- trigonal NbSr [P-3m1]: PET-OMat, harmonic, on a structure that the potential relaxed and DFT didn't minimum optical mode frequency at Γ from a machine-learning force field (MLFF, imaginary modes negative) 2 cm⁻¹, MLIP highest zone-center phonon frequency without the non-analytical correction 233 cm⁻¹, lowest phonon frequency at cell-doubling wavevectors from a machine-learning potential (negative if imaginary) 1 cm⁻¹, MLIP minimum phonon frequency ω_min (negative if imaginary, otherwise 0) 0 cm⁻¹, maximum phonon frequency (machine-learning potential) 233 cm⁻¹, first moment of the normalised phonon DOS from a machine-learned potential 106 cm⁻¹
- cubic FeSbZr [F-43m], double counting: fixed, bands: r2scan, kelvin: 600: r2SCAN+DMFT at 600 K with a fixed double counting magnetic-ion contribution to the states at the poorer edge of the DMFT gap (0 if there is no gap or a wide band sets it) 0.00 %
- trigonal Al10FeMn [P312]: r²SCAN max. atomic moment 2.99 μB, magnetisation μ_0M 0.00 T, absolute value of the spin polarization at E_F 0.00 %, ferromagnetic stabilization energy relative to the lowest competing magnetic order -70 meV per magnetic atom
- AlPO4 [I41/amd]: r²SCAN theoretical band gap 6.37 eV; vs experimental value: AlPO4 (phase not stated): optical gap = 8.1 eV
- triclinic Ir2O7Ru [P-1]: r2SCAN+rVV10 max. atomic moment 0.78 μB, magnetisation μ_0M 0.00 T, absolute value of the spin polarization at E_F 0.00 %, ferromagnetic stabilization energy relative to the lowest competing magnetic order -43 meV per magnetic atom
- rhombohedral BiCuO3 [R3c]: HSE mean AM spin splitting at the HSE06 level 0.044 eV
- Mg3Co2 [P4132]: r²SCAN net spin moment 0.62 μB per atom
- Ag2TaXeF11 [Cm]: HSE theoretical band gap 2.34 eV